formula & space group & theory & result \\
\hline
W7MoSe16 & P-6m2 & r2SCAN+rVV10 & free path beyond which half of the heat is carried at 300 K by the Boltzmann equation in r2SCAN 180.9 nm; mean lattice thermal conductivity with one isotope of each element at 300 K by the Boltzmann equation in r2SCAN 34.14 W/(m K); share of the heat-carrying phonons' scattering that is by four-phonon collisions at 300 K by the Boltzmann equation in r2SCAN 1.7 %; rise in the lattice thermal conductivity in r2SCAN with dispersion forces at 300 K with one isotope of each element 5.4 % \\
CuPd3O4 & Cmmm & r2SCAN+rVV10 & free path beyond which half of the heat is carried at 300 K by the Boltzmann equation in r2SCAN 146.6 nm; share of the heat-carrying phonons' scattering that is by four-phonon collisions at 300 K by the Boltzmann equation in r2SCAN 9.8 % \\
LuCuZnAs2 & P2/m & r2SCAN & free path beyond which half of the heat is carried at 300 K by the Boltzmann equation in r2SCAN 35.9 nm; share of the heat-carrying phonons' scattering that is by four-phonon collisions at 300 K by the Boltzmann equation in r2SCAN 17.8 % \\
C$_{10}$Cs$_6$K$_4$Pd$_3$Pt$_2$ & C2/m & r2SCAN & free path beyond which half of the heat is carried at 300 K by the Boltzmann equation in r2SCAN 9.2 nm; mean lattice thermal conductivity with one isotope of each element at 300 K by the Boltzmann equation in r2SCAN 3.31 W/(m K); share of the heat-carrying phonons' scattering that is by four-phonon collisions at 300 K by the Boltzmann equation in r2SCAN 21.4 % \\
IrO$_6$Y$_2$ & P2$_1$/c & r2SCAN & free path beyond which half of the heat is carried at 300 K by the Boltzmann equation in r2SCAN 33.7 nm; share of the heat-carrying phonons' scattering that is by four-phonon collisions at 300 K by the Boltzmann equation in r2SCAN 6.9 %; share of the lattice thermal conductivity in r2SCAN at 300 K that is left in grains of 50 nm 60 % \\
parawollastonite (CaO$_3$Si) & - & r2SCAN & free path beyond which half of the heat is carried at 300 K by the Boltzmann equation in r2SCAN 38.5 nm; share of the heat-carrying phonons' scattering that is by four-phonon collisions at 300 K by the Boltzmann equation in r2SCAN 8.0 % \\
GdO$_{19}$Ta$_7$ & P$\bar{6}$c2 & r2SCAN & free path beyond which half of the heat is carried at 300 K by the Boltzmann equation in r2SCAN 11.5 nm; share of the heat-carrying phonons' scattering that is by four-phonon collisions at 300 K by the Boltzmann equation in r2SCAN 12.3 %; ratio of the lattice thermal conductivity to the linear expansion at 300 K in r2SCAN 0.44 MW/m \\
BaIn$_2$La$_2$O$_7$ & P4$_2$/mnm & r2SCAN & free path beyond which half of the heat is carried at 300 K by the Boltzmann equation in r2SCAN 28.3 nm; share of the heat-carrying phonons' scattering that is by four-phonon collisions at 300 K by the Boltzmann equation in r2SCAN 7.4 % \\
MgHg3As16 & P21 & r2SCAN & free path beyond which half of the heat is carried at 300 K by the Boltzmann equation in r2SCAN 15.6 nm; mean lattice thermal conductivity with one isotope of each element at 300 K by the Boltzmann equation in r2SCAN 0.48 W/(m K); share of the heat-carrying phonons' scattering that is by four-phonon collisions at 300 K by the Boltzmann equation in r2SCAN 21.5 % \\
B$_3$BiC$_3$PdSc$_2$ & P$\bar{6}$ & r2SCAN & free path beyond which half of the heat is carried at 300 K by the Boltzmann equation in r2SCAN 26.9 nm; share of the heat-carrying phonons' scattering that is by four-phonon collisions at 300 K by the Boltzmann equation in r2SCAN 5.4 % \\
CaDy$_2$N$_6$Ta$_2$W & Pnma & r2SCAN & free path beyond which half of the heat is carried at 300 K by the Boltzmann equation in r2SCAN 59.9 nm; share of the heat-carrying phonons' scattering that is by four-phonon collisions at 300 K by the Boltzmann equation in r2SCAN 2.8 % \\
As$_{10}$P$_2$Ru$_4$Th & Pmmm & r2SCAN & free path beyond which half of the heat is carried at 300 K by the Boltzmann equation in r2SCAN 15.6 nm; mean lattice thermal conductivity with one isotope of each element at 300 K by the Boltzmann equation in r2SCAN 3.92 W/(m K); share of the heat-carrying phonons' scattering that is by four-phonon collisions at 300 K by the Boltzmann equation in r2SCAN 4.5 % \\